Calculations on LiCd2AlO4 (space group I-42m) (in the LiZn2AlO4 lattice) with HSE06+BSE yield a refractive index at 589 nm with excitons of 2.099.